Calculated properties

bilayer of α-In2Se3-type In2Te3 (fourfold side up) on α-In2Se3-type In2Te3 (fourfold side down) midway between AbBcA BcAaB and AbBcA CaBbC stacking, site order: bottom to top, uppercase = anion by HSE06-D3(BJ) on r2SCAN+rVV10 geometries (remark: not checked against measurements; a layer's own planes slip at some shifts, so it may keep its form only by symmetry; sensitive to the layer spacing, which this method didn't relax) -> relative energy with respect to AbBcA BcAaB stacking 63.63 meV per unit cell
bilayer of α-In2Se3-type Al2Se3 (fourfold side up) on α-In2Se3-type Al2Se3 (fourfold side down) in AbBcA AbCcA stacking, site order: bottom to top, uppercase = anion by DFT (LDA) (remark: not checked against measurements) -> relative energy with respect to AbBcA BcAaB stacking 62.02 meV per unit cell, d_int (distance between the layers' facing atomic planes) 3.831 angstrom